Calculated properties

| crystal | system | theory | remark | IIR per cell (E ⊥ surface) [km/mol] |
|---|---|---|---|---|
| hydroxylated (101) face of α-cristobalite SiO₂ with 4.9 OH nm⁻² present as single silanols | band of the antisymmetric C-H stretch of CH3 bonded to Si (6 modes per cell) at the reacting site before the step O-SiMe3* + [AlMe2(OiPr)]2 → O-Al2Me3(OiPr)2* + SiMe4 (earlier: SiMe3(NMe2) binds at O-H and loses NMe2 as HNMe2), cell covering 1.6 square nanometres | DFT (PBEsol) | not checked against measurements | 7.8 |